DFT-r2SCAN predicts that YPd6Au6 [Immm] has a real part ε1 of the complex permittivity for 633 nm light of -6.6 and an imaginary part of the dielectric function at 633 nm of 18.